When a Mg_Sn center in atokite (Pd3Sn) (on 1 of 8 sublattice sites) is calculated with LDA (remark: doubtful), the total spin moment per cell is 0.000 μB.